Q: What does r2SCAN+rVV10 give for AlMeCl2 adsorbed on β-Si3N4(0001) with 6.0 NH2 and 6.0 NH per nm² (adsorbed without dissociation, 0.67/nm²)?
A: The shortest adsorbate–surface Al–N distance is 1.95 Å, the shortest donor-H-to-acceptor distance in N-H···Cl hydrogen bonds from the surface is 2.55 Å, the largest change in Al-Cl bond length on adsorption is 0.077 Å, the largest change in Al-C bond length on adsorption is 0.025 Å and the largest change in C-H bond length on adsorption is 0.004 Å.

Task: estimate the r2SCAN+rVV10 result for AlMe2Cl adsorbed on GaN(0001), with NH2 on three in four of the top Ga atoms and NH3 on the rest (adsorbed without dissociation, 0.95/nm²) (remark: the slab has an unscreened polarization field).
Answer: shortest adsorbate–surface Al–N distance 2.03 Å, shortest donor-H-to-acceptor distance in N-H···Cl hydrogen bonds from the surface 2.44 Å, largest change in Al-Cl bond length on adsorption 0.091 Å and largest change in Al-C bond length on adsorption 0.032 Å

Task: estimate the r2SCAN+rVV10 result for AlMe2(OiPr) adsorbed on a free monolayer of h-BN (coverage 0.74 per nm², intact).
Answer: shortest adsorbate–surface Al–N distance 2.09 Å, shortest adsorbate–surface O–B distance 1.64 Å, largest change in Al-O bond length on adsorption 0.101 Å, largest change in C-O bond length on adsorption 0.021 Å and largest change in Al-C bond length on adsorption 0.016 Å

Task: estimate the rev-vdW-DF2 result for TMA/TiN(100) (clean surface) (adsorbed without dissociation, 0.86/nm²).
Answer: shortest adsorbate–surface Al–N distance 1.96 Å

Task: estimate the r2SCAN+rVV10 result for AlCl₃ on Si(100)-(2×1) where every dimer carries one NH₂ on one atom and one H on the other, the NH₂ always on the same side of the row (adsorbed without dissociation, 0.85/nm²).
Answer: shortest adsorbate–surface Al–N distance 1.95 Å, shortest donor-H-to-acceptor distance in N-H···Cl hydrogen bonds from the surface 2.47 Å and largest change in Al-Cl bond length on adsorption 0.067 Å